The (010) surface of Sc3As2S (Immm) was studied in DFT (r2SCAN), where its surface energy per unit area equals 0.7 J m⁻².
The (130) facet of Zr₃As (Cmcm) was studied in DFT (r2SCAN), where its surface energy per unit area equals 1.7 J m⁻².
The (101) surface of Ba2SrAs4 (Fdd2) was studied in r²SCAN+rVV10, where its surface energy per unit area equals 0.6 J m⁻².
Within DFT (r2SCAN), the (112̄1) facet of Al₃CuLa₂ (P6/mmm) is found to have a surface energy per unit area of 1.1 J m⁻².
Within r²SCAN+rVV10, the (011̄4) facet of Zn₂Ca₄As₂Te₃ (P3̄m1) is found to have a surface energy per unit area of 0.6 J m⁻².
Within DFT (r2SCAN), the (001) facet of Ta₂Hf₄KN₉ (C2/m) (remark: may be polar) is found to have a surface energy per unit area of 0.7 J m⁻².
Within DFT (r2SCAN), the (101) facet of GaCuSr (Pnma) is found to have a surface energy per unit area of 0.5 J m⁻².
Within r²SCAN+rVV10, the (010) facet of Hg₂AgBa₂CsTe₂Se₂F₂ (Cm) is found to have a surface energy per unit area of 0.3 J m⁻².